Computed values

| formula | case | functional | remark | Al-Ru bond length (min) [Å] | longest Al–Ru bond [Å] | shortest Al–Al bond [Å] | d_max(Al–Al) [Å] | distance from surface Al to the bonded S atom of the adsorbate [Å] |
|---|---|---|---|---|---|---|---|---|
| pristine RuAl (110) facet | surface Al atom (bonded to 6 Ru and 3 Al, and to S of the adsorbate; level with the adsorbate-free surface's top heavy atom) beside intact adsorbed COS, adsorption density 1.00 nm⁻² | r2SCAN+rVV10 | at best metastable, as a reacted form is lower | 2.52 | 2.66 | 2.89 | 2.98 | 2.45 |